* PbZrO3 in Pbam, Zn on Pb's site, on the 4g site with 4 O neighbours at a mean 2.50 Å: r²SCAN (remark: this charge state isn't settled) d$_{min}$(Zn–O), q = +1 2.04 angstrom, Δr(Zn) from the lattice site, q = +1 0.58 angstrom, d$_{min}$(Zn–O), q = 0 2.05 angstrom, Δr(Zn) from the lattice site, q = 0 0.56 angstrom, d$_{min}$(Zn–O), q = -2 2.83 angstrom, Δr(Zn) from the lattice site, q = -2 0.36 angstrom